Ni(tmeda)Cl adsorbed on Al/Ni-terminated NiAl(110), tmeda: tetramethylethylenediamine by rev-vdW-DF2 (remark: some starts fell apart, so it may be short-lived) -> nearest surface Al distance from adsorbate Ni 2.31 Å, minimum Ni(ads)-Ni(surf) bond distance 2.55 Å, nearest surface Al distance from adsorbate N 2.28 Å, nearest surface Ni distance from adsorbate Cl 2.35 Å, largest C-N bond length inside the adsorbate 1.49 Å, adsorbate C–C bond length 1.52 Å